Q: What does HSE06 hybrid DFT give for Ru on the Ga site (RuGa) in tetragonal ordered Ga0.5Al0.5Sb (P-4m2) (an ordered alloy)?
A: The nearest-neighbour Ru–Sb distance, charge state +1 is 2.54 Å, the displacement of Ru from the lattice site in charge state +1 is 0.07 Å, the nearest-neighbour Ru–Sb distance, charge state 0 is 2.56 Å, the displacement of Ru from the lattice site in charge state 0 is 0.08 Å, the nearest-neighbour Ru–Sb distance, charge state -1 is 2.57 Å and the displacement of Ru from the lattice site in charge state -1 is 0.03 Å.